Measurements on Na3Sb (P63/mmc) find a = 5.36, c = 9.5 Å (α, hexagonal). According to SCAN, hexagonal Na$_{3}$Sb has an a-axis length of 5.308 angstrom and a cell parameter along the c axis of 9.437 angstrom.